Calculated properties

decomposition of adsorbed Al(Me-amd)(C$_2$H$_5$)$_2$ to surface-bound Al(Me-amd)(C$_2$H$_5$) and C$_2$H$_5$ fragments over Al/Ru-terminated RuAl(110), Me-amd: N,N'-dimethylacetamidinate
functional: rev-vdW-DF2
Al-C distance in the transition state (breaking bond): 2.37 Å
magnitude of the transition state's imaginary frequency (rigid slab): 105 cm-1
net Bader charge on the adsorbate in the transition state: -0.34 e
zero-point correction to the forward barrier: -0.02 eV

3C-SiC (F-43m), C on Si's site next to a vacancy of Si, in its lowest form at each charge
functional: r2SCAN
remark: the spin is unsure; not checked against measurements
relaxation volume (charge -1, Fermi level at the valence band top): -7.3 Å³
relaxation volume (charge -1, Fermi level at the conduction band bottom): -6.9 Å³
slope of the formation energy with tensile biaxial strain in the (001) plane (charge -1, Fermi level at the valence band top, minimum over orientations): 87 meV/%
slope of the formation energy with tensile biaxial strain in the (001) plane (charge -1, Fermi level at the valence band top, maximum over orientations): 166 meV/%
slope of the formation energy with tensile strain under uniaxial stress along [110] (charge -1, Fermi level at the valence band top, minimum over orientations): 20 meV/%
slope of the formation energy with tensile strain under uniaxial stress along [110] (charge -1, Fermi level at the valence band top, maximum over orientations): 99 meV/%

the gas-phase protolysis ZrF4 + H2O2 → Zr(OOH)F3 + HF
functional: PBE0-D3(BJ)//ωB97X-D3(BJ)
remark: the same calculation in ωB97M-V missed its lab check on transition metals' reaction enthalpies
reaction enthalpy at 298 K: 29.8 kJ/mol

amorphous phase of In-Ga-Zn-O with 5:1:6 cation stoichiometry, In atom (bonded to 6 O; 3.16 Å from the defect) at interstitial H (charge +1; as a hydroxyl; nearest metals In at 2.4 Å, Zn at 2.5 Å, In at 2.6 Å, In at 2.7 Å and In at 3.0 Å)
functional: r2SCAN
remark: such values missed their lab check, which had only other elements; a learned potential made the glass; the sign means little, as η is near 1
quadrupole coupling C_Q of ¹¹⁵In: -127 MHz
field-gradient asymmetry η: 0.95

metallic silver (Ag) (Fm$\bar{3}$m), Cl hopping between interstitial positions
functional: PBEsol on rescaled r2SCAN geometries
remark: not checked against measurements
migration barrier for diffusion in three dimensions (without zero-point energy): 0.28 eV
migration barrier for diffusion in three dimensions (with zero-point energy from r2SCAN): 0.27 eV

the reaction H2O* → OH* + H* on Mo(321) precovered with 1.2 C6H6 per nm², 1.67 nm² cell
functional: RPBE//rev-vdW-DF2
remark: the clean surface's cell may differ in width
energy of the transition state less that on the clean surface, both relative to the gas: 0.06 eV

alpha-aluminum(III) oxide (R$\bar{3}$c), $\mathrm{Mg_{Al}}$, M$_{tot}$ = 1 μ_B at q = 0, M$_{tot}$ = 0 μ_B at q = -1
functional: DD-r2SCAN
remark: such values missed their lab check
effective phonon energy (charge 0, along the 0/-1 configuration coordinate): 59 meV
relaxation energy (charge -1, from the geometry of charge 0): 1.73 eV
Huang Rhys factor (charge -1, from the geometry of charge 0): 25
effective phonon energy (charge -1, along the 0/-1 configuration coordinate): 64 meV
emission width at 0 K (electron capture at charge 0): 0.83 eV

Si$_{44}$O$_{66}$ model of amorphous SiOₓ with x = 1.5, reaction Si-O + H2 → Si-H + H-O of one molecule with one Si-O bond, a 1.62 Å bond chosen as representative, in a 148° Si–O–Si bridge, with 3 O and 1 Si on the attacked Si and 2 Si on the leaving O
functional: transition-state theory on r2SCAN+rVV10
remark: not checked against measurements; the glass is a bond-switching model; no tunnelling or back reaction
log10 of the prefactor in s⁻¹ (including the zero-point term, 900 °C): 11.2

Y- and Cl-doped o-Hf$_{0.5}$Zr$_{0.5}$O$_2$ (Pca2₁), Y on 6.25% of cation sites and Cl on 3.12% of anion sites, σ = 0, Hf$_{15}$Zr$_{15}$Y$_2$O$_{62}$Cl$_2$ SQS (one configuration), monodomain, direction 1 = longest axis, direction 3 = +P defined from the fluorite structure
functional: HSE06
remark: not checked against measurements
elastic constant C11: 328 GPa
elastic constant C22: 370 GPa
elastic constant C33: 367 GPa
elastic constant C23: 116 GPa
elastic constant C13: 85 GPa
elastic constant C12: 121 GPa

rutile tin(IV) oxide, $\mathrm{C_{O}}$, spin moment 0 μB at q = +4, 1 μB at q = +3, metastable structure at q = +4 and +3
functional: r2SCAN + one-dimensional multiphonon theory with HSE06 coupling
remark: it has rearranged away from the named sites; one charge is never the lowest (negative U); the same atoms are lower as another defect; from an extrapolated curve; such values missed their lab check badly, and real capture can be far faster
direct multiphonon capture cross-section at 300 K (electron capture at charge +4): 4.3e-14 cm²

InGaZnO$_4$ glass, reaction Zn-O + NH3 → Zn-NH2 + H-O of one molecule with one Zn-O bond, one 1.97-Å bond chosen as typical, the Zn under attack bonded to 5 O, the departing O to 1 Ga, 1 Zn and 1 In at 99° and 126° to that bond
functional: r2SCAN+rVV10
remark: a learned potential made the glass; other bonds change too; the attacked bond doesn't fully break
zero-point correction to the transition-state energy (relative to the free gas and the empty glass): 0.04 eV
zero-point correction to the reaction energy (from the free gas and the empty glass): 0.13 eV

wurtzite aluminium nitride (P6$_3$mc), $\mathrm{B_{Al}}$–$\mathrm{Zr_{Al}}$ complex, charge 0, spin 1/2, about C1 symmetry, nucleus: B with 4 N at 1.59 to 1.72 Å, part of the defect, 3.15 Å from the atom with the most spin
functional: DD-PBE0 on HSE06 geometries
isotropic ¹¹B hyperfine coupling a: 32.6 MHz
axial ¹¹B hyperfine coupling b (A∥ = a + 2b): 1.92 MHz
quadrupole coupling eQVzz/h of ¹¹B: 0.55 MHz
net spin on the atom (in its Voronoi cell): 0.019 electrons

polar orthorhombic (Pca21) ZrO2 with Ce on 12.5% of the cation sites, (001) film at +2% biaxial strain, one quasi-random Zr28Ce4O64 cell, lowest unconstrained path found for polarization reversal in 32 formula units
functional: PBEsol
remark: not checked against measurements; the path passes a structure below both polar states
switching barrier: 12.2 meV per formula unit

a-SiO$_2$ (normal density, bond-switching model), one HF molecule, at rest in the lowest-energy site of one cell, centered 2.49 Å from the nearest atom of the pristine glass, shortest contact H–O 1.62 Å
functional: r2SCAN+rVV10
remark: the glass is a bond-switching model
harmonic wavenumber of the guest with the glass held still (highest mode): 3430 cm-1
harmonic wavenumber of the guest with the glass held still (2nd highest mode): 810 cm-1
harmonic wavenumber of the guest with the glass held still (3rd highest mode): 660 cm-1
harmonic wavenumber of the guest with the glass held still (4th highest mode): 230 cm-1
harmonic wavenumber of the guest with the glass held still (5th highest mode): 90 cm-1
harmonic wavenumber of the guest with the glass held still (6th highest mode): 70 cm-1

bare (0001) face of Ru, one impact of a neutral 50 eV Ar atom, normal incidence, aimed at a point 0.1 Å from the middle of the widest gap between the top atoms, trajectory passing 1.46 Å and 1.58 Å from two topmost Ru atoms, slab at 0 K, at peak force on the projectile
functional: r2SCAN
remark: not checked against measurements; one trajectory, not a mean
potential energy (relative to the slab at rest and the projectile far away): 25.10 eV

one-electron reduction of aqueous [Ni(NH$_3$)$_3$(H$_2$O)$_3$]³⁺ to [Ni(NH$_3$)$_3$(H$_2$O)$_3$]²⁺
functional: ωB97M-V/SMD//B3LYP-D4 with no outer waters and a literature proton hydration energy
remark: this method missed its lab check; the method's mean absolute error on like measurements is 0.49 V
standard reduction potential vs SHE: 2.56 V

α-quartz GeO2 (P3121), Ca migration by the interstitial mechanism, path: the lowest for long-range travel along one line, charge +2
functional: PBEsol
remark: not checked against measurements
lowest principal value of the saddle's elastic dipole less the ground state's orientation average (positive if it expands the crystal): -4.4 eV
middle principal value of the saddle's elastic dipole less the ground state's orientation average (positive if it expands the crystal): -0.8 eV
highest principal value of the saddle's elastic dipole less the ground state's orientation average (positive if it expands the crystal): 5.0 eV

interstitial B atom near the interface of a Si$_4$O$_5$N$_2$ layer on Si(001), 0.5 Å into the amorphous Si4O5N2 from interface 2, bonded to 1 O + 2 Si at charge +1, bonded to 1 N + 1 O + 1 Si at charge -1
functional: r2SCAN
remark: one site in one model; one charge is only metastable; its depth differs with its charge; the same calculation in HSE06 missed its lab check
transition level above valence band of Si (+1/0): 0.99 eV

reaction H2O* + O* → 2 OH* on Al/Cu-terminated η2-CuAl(001) (axes b < c < a)
functional: r2SCAN+rVV10//rev-vdW-DF2
remark: not checked against measurements
reaction energy (each species adsorbed separately): -0.82 eV

amorphous phase of In-Ga-Zn-O with 4:2:3 cation stoichiometry, O atom (neighbours Ga at 1.83 Å (which has 4 O), Zn at 2.00 Å (4 O), In at 2.11 Å (5 O); 2.72 Å from the defect) at an O vacancy (charge 0; the missing O was bonded to 2 In and 2 Zn; nearest metals Zn at 1.8 Å, In at 1.9 Å, Zn at 2.1 Å, In at 2.4 Å and Ga at 3.4 Å), smeared by 1 eV, energy axis anchored to the peak position measured for ZnO
functional: r2SCAN with half a core hole
remark: not checked against measurements; a learned potential made the glass
peak cross-section of the O K-edge absorption (1st of 5 peaks): 0.75 Mb
peak cross-section of the O K-edge absorption (2nd of 5 peaks): 0.87 Mb
peak cross-section of the O K-edge absorption (3rd of 5 peaks): 0.77 Mb
peak cross-section of the O K-edge absorption (4th of 5 peaks): 0.71 Mb
peak cross-section of the O K-edge absorption (5th of 5 peaks): 0.51 Mb

wurtzite GaN (P63mc), Ca on Ga's site next to interstitial H, charge +1, spin 1/2, about C1 symmetry, nucleus: Ga with 4 N at 1.91 to 1.98 Å, 1.98 Å from the atom with the most spin
functional: DD-PBE0 on HSE06 geometries
quadrupole coupling eQVzz/h of ⁶⁹Ga: 23.4 MHz
net spin on the atom (in its Voronoi cell): -0.004 electrons

zinc-blende ZnS (F$\bar{4}$3m), Br hopping between interstitial positions, path: the lowest for long-range travel, charge +1
functional: PBEsol
remark: not checked against measurements
migration barrier: 0.77 eV
migration volume (positive if pressure raises the barrier): -1.5 Å³
slope of the migration barrier with tensile biaxial strain in the (001) plane (minimum over orientations): -26 meV/%
slope of the migration barrier with tensile biaxial strain in the (001) plane (maximum over orientations): 68 meV/%
slope of the migration barrier with tensile strain under uniaxial stress along [110] (minimum over orientations): -16 meV/%
slope of the migration barrier with tensile strain under uniaxial stress along [110] (maximum over orientations): 37 meV/%

amorphous In-Ga mixed oxide with a molar In-to-Ga ratio of 1:5, O atom (neighbours Ga at 1.84 Å (which has 4 O), Ga at 1.90 Å (5 O), In at 2.13 Å (5 O)), no defects, quench #5, broadening = 1 eV, energy calibrated to expt. ZnO peak
functional: r2SCAN with half a core hole
remark: such values missed their lab check; a learned potential made the glass
onset of the O K-edge absorption (where the cross-section reaches 0.25 Mb): 532.70 eV
centroid of the O K-edge absorption (over 528 to 548 eV): 538.78 eV
peak energy of the O K-edge absorption (the only peak): 536.4 eV

GaMe3 adsorbed on β-Si3N4(0001) with 6.0 Si-H and 6.0 NH per nm², molecular adsorption, coverage 0.67 nm⁻²
functional: r2SCAN+rVV10
shortest bond from adsorbate Ga to surface N: 2.45 Å
largest change in Ga-C bond length on adsorption: 0.023 Å

monoclinic HfO2(001) between Ti3AlC(001) electrodes, Al atom (bonded to 1 F at 1.90 Å and 8 Ti at 2.65 to 3.16 Å; bonded to the added F; 4.1 Å into the electrode from the electrode's outer plane) at interstitial F (4.1 Å into the electrode from the electrode's outer plane) in a stack
functional: PBEsol ΔSCF on r2SCAN geometries
remark: atoms' shifts narrowly missed their lab check; one small model of the interface; the stack's own moments are left out; the frozen core made Al's shifts 12% off in test molecules
core-level Al 2p binding-energy shift (relative to the same atom without the defect): 0.77 eV
initial-state part of the Al 2p shift (relative to the same atom without the defect): 0.76 eV
final-state (screening) part of the Al 2p shift (relative to the same atom without the defect): 0.01 eV

gas-phase protolysis Hf(N(CH3)2)3Cp + HI → Hf(N(CH3)2)2CpI + HN(CH3)2
functional: collision theory for hard spheres 5 Å across
remark: not checked against measurements; no saddle was found, and the real rate may be far lower
log10 of an upper bound on the rate constant in cm³ molecule⁻¹ s⁻¹ (100 °C, high-pressure limit): -9.6
log10 of an upper bound on the rate constant in cm³ molecule⁻¹ s⁻¹ (200 °C, high-pressure limit): -9.6
log10 of an upper bound on the rate constant in cm³ molecule⁻¹ s⁻¹ (300 °C, high-pressure limit): -9.6
log10 of an upper bound on the rate constant in cm³ molecule⁻¹ s⁻¹ (400 °C, high-pressure limit): -9.5

fluorinated monoclinic HfO2(-111), with 18.3 F per nm², ligand transfer F* + In(CH3)3 → CH3* + InF(CH3)2, which hands CH3 to a top Hf atom (originally bonded to 5 F and 3 O), 1.31 nm² cell
functional: HSE06-D3(BJ)//r2SCAN+rVV10
remark: not checked against measurements; the starting site has a lower form; the surface is metastable, as it has a lower form
adsorption energy before reaction (negative if bound): -0.71 eV
reaction energy (from the separated reactants to the separated products): 0.99 eV
reaction energy (from the separated reactants to the adsorbed products, before desorption): -1.19 eV
desorption energy of the gaseous product: 2.18 eV

gaseous NbF4(NEtMe), name: (ethylmethylamido)tetrafluoroniobium
functional: PBE0-D3(BJ)//ωB97X-D3(BJ)
remark: not checked against measurements
vertical ionization energy: 9.80 eV
vertical electron affinity: 0.69 eV
adiabatic electron affinity: 1.53 eV
anion vertical detachment energy: 2.10 eV

the reaction Hf(NH3)Br3* → Hf(HBr)(NH2)Br2* on Hf/N-terminated HfN(100)
functional: rev-vdW-DF2
remark: this method puts whole depositions too far uphill; a structure isn't fully relaxed; a bond is so stretched that an adsorbate may be little more than its pieces
reaction energy (each species adsorbed separately): 1.13 eV

hydrogen-covered (11$\bar{2}$0) surface of 4H-SiC, neutral Ga atom on Si's site, A$_{cell}$ = 1.07 nm²
functional: r2SCAN+rVV10
remark: its k-points omit Γ, so the gap may be too wide
highest occupied level of the slab (with Ga in the top atomic layer, relative to vacuum): -5.55 eV
lowest unoccupied level of the slab (with Ga in the top atomic layer, relative to vacuum): -5.19 eV
highest occupied level of the slab (with Ga in the second atomic layer, relative to vacuum): -5.54 eV
lowest unoccupied level of the slab (with Ga in the second atomic layer, relative to vacuum): -5.38 eV

V_O defect in the vicinity of the interface between a-Al$_2$O$_3$ and the (11$\bar{2}$0) surface of ZnO, 5.5 Å into the ZnO from interface 1, total charge 0, reaction: the O vacancy + H2 → 2 H on its cations
functional: RPBE
remark: one path at one site in one model; not checked against measurements
forward barrier: 0.58 eV
reverse barrier: 1.31 eV
reaction energy (final less initial state): -0.73 eV

HfO$_2$ (Pbcn, SG 60) with indium at 6.25% of cation sites, charge neutrality being kept by oxygen vacancies at 1.56% of oxygen sites, in-plane lattice fixed to the polar phase's (001) plane at -2% biaxial strain, most stable orientation of this phase, one Hf$_{30}$In$_2$O$_{63}$ special quasirandom structure
functional: r2SCAN
remark: not checked against measurements
shortest edge of the pseudocubic cell: 4.939 Å
middle edge of the pseudocubic cell: 5.143 Å
longest edge of the pseudocubic cell: 5.746 Å